Computed values

1. hydrogen interstitial near the interface between orthorhombic Hf$_{0.5}$Zr$_{0.5}$O$_{2}$(100) and amorphous Al$_{2}$O$_{3}$, on the a-Al$_{2}$O$_{3}$ side, 0.1 Å from interface 1, bonds: 1 O at charge +1, 2 Al at charge -1: HISS (remark: one site in one model; a metastable level in HSE06; the H stays a proton, with its electrons on the stack's own atoms; the same calculation in HSE06 missed its lab check) transition level above valence band of orthorhombic Hf0.5Zr0.5O2 (+1/0) 5.85 eV